Simulation summary

Within HSE06-D3(BJ)//r2SCAN+rVV10, the etch reaction AlF3(s) + 2 THF(g) → AlF3(THF)2(g) of AlF3(s) (R-3c) (remark: only r2SCAN+rVV10 has a lab check's verdict) is found to have an overall reaction energy per atom removed of 0.78 eV.
Within rev-vdW-DF2, the surface reaction CH2CHC(O)CHCCHC_ads → CH2CHCO_ads + CHCCHC_ads over Rh(111) (remark: not checked against measurements) is found to have a reaction energy (each species adsorbed separately) of 0.24 eV.
Tetrakis(dimethylamido)hafnium adsorbed on a full inhibitor layer of trimethoxy(propyl)silane (bound by Si(nPr)(OMe)3 → SiC5H13O2* + CH2O* + ½ H2; 2.0 per nm²) on Mo(110) (clean surface) (A = 1.54 nm² per cell) was studied in transition-state theory on optB88-vdW//r2SCAN+rVV10 (remark: not checked against measurements; with estimated vibrations), where its Arrhenius activation energy of molecular desorption (250 °C) equals 0.87 eV, its log10 of the rate constant of molecular desorption in s⁻¹ (150 °C) equals 8.7, its log10 of the rate constant of molecular desorption in s⁻¹ (250 °C) equals 10.7 and its log10 of the rate constant of molecular desorption in s⁻¹ (350 °C) equals 12.1.
A C dopant on an As site (CAs) in CuAu-I ordered InGaAs2 (In and Ga in alternate (001) planes (the real alloy is mostly random), charge -1, atom: Ga with 1 C at 2.03 Å and 3 As at 2.54 to 2.57 Å, 2.0 Å from the defect) was studied in r2SCAN meta-GGA, where its Bader charge of Ga (ground state) equals 0.83 e and its change in the Bader charge of Ga (from the perfect crystal) equals 0.15 e.